Compound; Case; Theory; Remark; Result
gas-phase reaction MoOF4 + cyclo[OSiH2OSiH2] → MoO(OSiH2OSiH2F)F3; "second reactant: a molecular model of a siloxane ring of two Si; surface modeled: silica"; transition-state theory with Eckart tunneling on ωB97M-V//ωB97X-D3(BJ); "not checked against measurements; overstated, as the saddle lies below the reactants"; "log10 of the bimolecular rate constant in cm³/(molecule·s) at 100 °C (high-pressure limit) -10.6; log10 of the bimolecular rate constant in cm³/(molecule·s) at 200 °C (high-pressure limit) -11.4; log10 of the bimolecular rate constant in cm³/(molecule·s) at 300 °C (high-pressure limit) -11.9; log10 of the bimolecular rate constant in cm³/(molecule·s) at 400 °C (high-pressure limit) -12.2"
the gas-phase abstraction IrF6 + H → IrF5 + HF; -; transition-state theory with Eckart tunneling on PW6B95-D3(BJ)//ωB97X-D3(BJ); "not checked against measurements; spin-contaminated; part of the path wasn't followed, so the barrier may be higher; strong spin-orbit coupling is left out"; "log10 of the bimolecular rate constant in cm³/(molecule·s) at 100 °C (high-pressure limit) -9.1; log10 of the bimolecular rate constant in cm³/(molecule·s) at 200 °C (high-pressure limit) -9.2; log10 of the bimolecular rate constant in cm³/(molecule·s) at 300 °C (high-pressure limit) -9.3; log10 of the bimolecular rate constant in cm³/(molecule·s) at 400 °C (high-pressure limit) -9.3"
MoO2Br2 + CH4 → Mo(CH3O)(OH)Br2 (addition, gas phase); -; transition-state theory with Eckart tunneling on ωB97M-V//ωB97X-D3(BJ); "not checked against measurements; needs a change of spin, so may be far slower; may be far slower at low pressure; a path in another spin may be far faster"; "log10 of the high-pressure-limit rate constant (cm³ molecule⁻¹ s⁻¹) for the singlet pathway at 100 °C -61.1; log10 of the high-pressure-limit rate constant (cm³ molecule⁻¹ s⁻¹) for the singlet pathway at 200 °C -51.0; log10 of the high-pressure-limit rate constant (cm³ molecule⁻¹ s⁻¹) for the singlet pathway at 300 °C -44.3; log10 of the high-pressure-limit rate constant (cm³ molecule⁻¹ s⁻¹) for the singlet pathway at 400 °C -39.6"
gas-phase conversion of Al(CH3)3 to Al(SiH3)(CH3)2 via silylation by Si2H6 with release of SiH3CH3; -; transition-state theory with Eckart tunneling on r²SCAN-D4//ωB97X-D3(BJ); not checked against measurements; "log10 of the bimolecular rate constant in cm³/(molecule·s) at 100 °C (high-pressure limit) -31.2; log10 of the bimolecular rate constant in cm³/(molecule·s) at 200 °C (high-pressure limit) -27.7; log10 of the bimolecular rate constant in cm³/(molecule·s) at 300 °C (high-pressure limit) -25.4; log10 of the bimolecular rate constant in cm³/(molecule·s) at 400 °C (high-pressure limit) -23.7"
gas-phase ligand-exchange reaction PtCl2(CO)2 + SiH(CH3)3 → PtHCl(CO)2 + SiCl(CH3)3; -; transition-state theory with Eckart tunneling on ωB97M-V//ωB97X-D3(BJ); "not checked against measurements; a far lower saddle may exist"; "log10 of the bimolecular rate constant in cm³/(molecule·s) at 100 °C (high-pressure limit) -26.6; log10 of the bimolecular rate constant in cm³/(molecule·s) at 200 °C (high-pressure limit) -24.1; log10 of the bimolecular rate constant in cm³/(molecule·s) at 300 °C (high-pressure limit) -22.4; log10 of the bimolecular rate constant in cm³/(molecule·s) at 400 °C (high-pressure limit) -21.3"
bimolecular gas-phase insertion step SiF2 + RhCl(CO)2 → Rh(SiClF2)(CO)2; -; transition-state theory with Eckart tunneling on PBE0-D3(BJ)//ωB97X-D3(BJ); "the same calculation in ωB97M-V missed its lab check on rates; in ωB97M-V at 300 °C it's limited by collisions, so only an upper bound; overstated, as the saddle lies below the reactants; may be far slower at low pressure"; "log10 of the bimolecular rate constant in cm³/(molecule·s) at 100 °C (high-pressure limit) -9.5; log10 of the bimolecular rate constant in cm³/(molecule·s) at 200 °C (high-pressure limit) -9.5; log10 of the bimolecular rate constant in cm³/(molecule·s) at 300 °C (high-pressure limit) -9.4; log10 of the bimolecular rate constant in cm³/(molecule·s) at 400 °C (high-pressure limit) -9.4"
gas-phase reaction HF + Si(OSiH3)3 → H + SiF(OSiH3)3; "second reactant: a molecular model of an E′ centre, which is a threefold Si with an unpaired electron; surface modeled: silica"; transition-state theory with Eckart tunneling on PBE0-D3(BJ)//ωB97X-D3(BJ); not checked against measurements; "log10 of the bimolecular rate constant in cm³/(molecule·s) at 100 °C (high-pressure limit) -21.4; log10 of the bimolecular rate constant in cm³/(molecule·s) at 200 °C (high-pressure limit) -19.7; log10 of the bimolecular rate constant in cm³/(molecule·s) at 300 °C (high-pressure limit) -18.6; log10 of the bimolecular rate constant in cm³/(molecule·s) at 400 °C (high-pressure limit) -17.8"
gas-phase ligand-exchange reaction Pt(CH2CHCH2)2 + SiH2Cl2 → Pt(CH2CHCH2)Cl + SiH2ClCH2CHCH2; -; transition-state theory with Eckart tunneling on PW6B95-D3(BJ)//ωB97X-D3(BJ); not checked against measurements; "log10 of the bimolecular rate constant in cm³/(molecule·s) at 100 °C (high-pressure limit) -26.2; log10 of the bimolecular rate constant in cm³/(molecule·s) at 200 °C (high-pressure limit) -23.9; log10 of the bimolecular rate constant in cm³/(molecule·s) at 300 °C (high-pressure limit) -22.4; log10 of the bimolecular rate constant in cm³/(molecule·s) at 400 °C (high-pressure limit) -21.3"